First-principles data

| Formula | Case | Functional | Remark | Result |
|---|---|---|---|---|
| CdTe(110) with a LaCrO3(100) overlayer | - | r2SCAN+rVV10 | - | W_sep 0.73 J/m2; minimum atom–atom distance between film and substrate 2.21 Å; interface dipole -0.54 eV |
| LaSF(001) with an YGa2(10-11) overlayer | - | r2SCAN+rVV10 | - | minimum atom–atom distance between film and substrate 2.53 Å; interface dipole -0.31 eV |
| MgRh2O4(110) with a Ba2BiSbO6(10-14) overlayer | - | r2SCAN+rVV10 | - | W_sep 2.22 J/m2; minimum atom–atom distance between film and substrate 2.00 Å; interface dipole -0.52 eV |
| Co substituting for Ni at the NiSi(001)/Si(001) interface | areal density 0.56 × 10¹⁴ cm⁻² | r²SCAN | an idealized interface; this method failed its lab check | change in n-type Schottky barrier height (doped − undoped) -0.02 eV |
| rhombohedral MoS2(0001) deposited on As2S3(010) | - | r2SCAN+rVV10 with HSE06 band edges | - | valence-band offset (MoS2 minus As2S3) 0.56 eV; conduction-band offset (MoS2 minus As2S3) -0.73 eV |
| Bi2O2Se(101) with a Tm2O2S(0001) overlayer | - | r2SCAN+rVV10 | - | W_sep 0.61 J/m2; minimum atom–atom distance between film and substrate 2.21 Å; interface dipole 0.68 eV |
| WSSe on MoTeS | - | HSE06 with r2SCAN's spin-orbit shift | - | theoretical band gap of MoTeS 1.490 eV; theoretical band gap of WSSe 1.904 eV |
| BaMoO4(101) with a hexagonal NbN(10-11) overlayer | - | r2SCAN+rVV10 | - | minimum atom–atom distance between film and substrate 1.90 Å; interface dipole 2.40 eV |